DFT results

Compound	Symmetry	Theory	Excess enthalpy over a mechanical mixture of R-3m Mo2Cr3Fe and R-3m Mo2Mn3Fe [meV per atom]
Mo2Mn2CrFe	C2/m, No. 12	PET-OMat-S (machine-learned potential)	-13.76